First-principles data

Compound  Symmetry  System  experimental value  Functional  Remark  Result
Al2As3B3Sb2  Imm2, #44  under an applied pressure of 8 GPa  -  HSE06  -  near-Fermi-level density of states (DOS, window half-width ≈ 0.2 eV) 0.040 states/eV per atom
AgHg2InSe4  I-42m  -  -  SCAN+rVV10  -  ΔHf -0.3 eV per atom
InS  Pnnm  -2.4% biaxial strain in the (100) plane  unstrained InS (orthorhombic, Pnnm): band gap = 1.9 eV  vdW-DF2  -  calculated energy gap 1.4 eV
ScTa3Zr2  P-62m, #189  -  -  r2SCAN+SOC  -  ΔHf 0.2 eV per atom
GaPtRh2  P4/mmm, #123  -  -  r²SCAN  without LO-TO splitting  highest-frequency Γ mode without LO–TO splitting 222 1/cm
AuMg2Ni  P4/mmm, #123  -  -  r²SCAN  -  mass per unit volume 8.083 g/cm³; mean distance to the closest neighbouring atom 2.737 Å; unit-cell parameter a 4.281 Å; c 3.411 Å; Au-site bond length averaged over the 14 nearest neighbours 2.916 Å
Ga4MgSr  P-6m2, #187  -  -  PET-OMAD-S (machine-learned potential)  without LO-TO splitting  highest-frequency Γ mode without LO–TO splitting 200 1/cm
ordered Cd0.5Hg0.5S0.5Te0.5  R3m, #160  -  -  r2SCAN+D3(BJ)-ATM  -  ΔHf -0.4 eV per atom